| formula | space group | case | theory | remark | result |
|---|---|---|---|---|---|
| HZO | P-1, no. 2 | B atom occupying a Zr lattice site, alloy with an ordered atomic arrangement | DD-RSH-CAM | this method missed its lab check | (0/+3) CTL above the VBM 1.70 eV; (0/+3) CTL below the CBM 4.82 eV; (−1/0) CTL above the VBM 1.74 eV; (−1/0) CTL below the CBM 4.78 eV |
| cubic diamond (carbon) | - | substitutional Sc atom, energetically preferred configuration in each charge state | DFT-r2SCAN | - | (−1/0) CTL above the VBM 1.61 eV; d(ET − EV)/dp, 0/-1 level 4 meV/GPa; pressure dependence of the (0/-1) level depth below EC, d(EC − ET)/dP 1 meV/GPa |